Compound & Method & Remark & Result & measured \\
\hline
film of cubic YH₂(111) on orthorhombic NiSi(001), lattice match 4 & r2SCAN+rVV10 & - & work of separation (WoS) 2.21 J m⁻²; closest atomic contact across the interface 1.64 Å; contact potential -1.85 eV & - \\
film of tetragonal NbPd₃(101) on rhombohedral NaInSe₂(011̄2) & r2SCAN+rVV10 & this method failed a lab check: work of separation & work of separation (WoS) 2.50 J m⁻² & - \\
TiO₂(001) (anatase structure)/Ni(111) interface & r2SCAN+rVV10 & this method failed a lab check: a work of adhesion's change between two substrates & interfacial cleavage energy 1.53 J m⁻²; adhesion work (no more than twice the surface energy of the metal) 1.53 J m⁻²; contact angle 112 deg & Ni on TiO2: work of adhesion 1.76 J/m² (liquid metal, sessile drop) \\
Pmn21 WTe2(001) on P63/mcm Ti5Si3(10-11) & r2SCAN+rVV10 & - & work of separation (WoS) 1.32 J m⁻²; closest atomic contact across the interface 2.71 Å; contact potential 0.856 eV & - \\
film of SiO₂(110) (I4̄2d) on cubic CaS(100) & r2SCAN+rVV10 & - & work of separation (WoS) 0.522 J m⁻²; closest atomic contact across the interface 2.10 Å; interface dipole Δ 2.36 eV & - \\
P-6m2 WC(11-20) on Pmc21 ScAlN2(100) [wurtzite (11-20)], fit 2 & r2SCAN+rVV10 & this method failed a lab check: work of separation & work of separation (WoS) 2.58 J m⁻² & - \\
film of half-Heusler YPtSb(110) on cubic RbBr(100) & r2SCAN+rVV10 & - & work of separation (WoS) 0.495 J m⁻²; closest atomic contact across the interface 3.07 Å; interface dipole Δ 2.01 eV & - \\
Im-3m Ta(110) on Cm ScAl3N4(010) [wurtzite (11-20)] & r2SCAN+rVV10 & this method failed a lab check: work of separation & work of separation (WoS) 2.69 J m⁻² & - \\
Immm K2PtS2(011) on Fd-3m Ge(111) & r2SCAN+rVV10 & - & work of separation (WoS) 0.580 J m⁻²; closest atomic contact across the interface 2.52 Å; interface dipole Δ -2.97 eV & - \\
P63/mmc Zr(0001) on Pm-3m TiIr3(111) & r2SCAN+rVV10 & - & work of separation (WoS) 5.60 J m⁻²; closest atomic contact across the interface 2.71 Å; contact potential -0.679 eV & - \\
film of trigonal Li₂CeN₂(0001) on trigonal MgCl₂(0001) & r2SCAN+rVV10 & - & work of separation (WoS) 0.278 J m⁻²; closest atomic contact across the interface 2.58 Å; interface dipole Δ 0.312 eV & - \\
HfO₂(111) (baddeleyite structure)/Cd(0001) interface & r2SCAN+rVV10 & this method failed a lab check: a work of adhesion's change between two substrates & interfacial cleavage energy 0.510 J m⁻²; adhesion work (no more than twice the surface energy of the metal) 0.510 J m⁻²; contact angle 83.7 deg & - \\
P63/mmc Co(0001) on C2221 BaNb2O6(001) & r2SCAN+rVV10 & this method failed a lab check: work of separation & work of separation (WoS) 1.46 J m⁻² & - \\
film of anti-K2NiF4-type Ca₄P₂O(001) on monoclinic TaON(111̄) & r2SCAN+rVV10 & - & work of separation (WoS) 0.982 J m⁻²; closest atomic contact across the interface 2.31 Å; interface dipole Δ -0.966 eV & - \\
film of tetragonal BaTe₂(112) on rhombohedral InSe(0001) & r2SCAN+rVV10 & - & work of separation (WoS) 0.312 J m⁻²; closest atomic contact across the interface 3.19 Å; interface dipole Δ -0.331 eV & - \\
film of cubic PbSe(100) on tetragonal Ba₂ZrO₄(001) & r2SCAN+rVV10 & - & work of separation (WoS) 0.887 J m⁻²; closest atomic contact across the interface 2.72 Å; interface dipole Δ 2.34 eV & - \\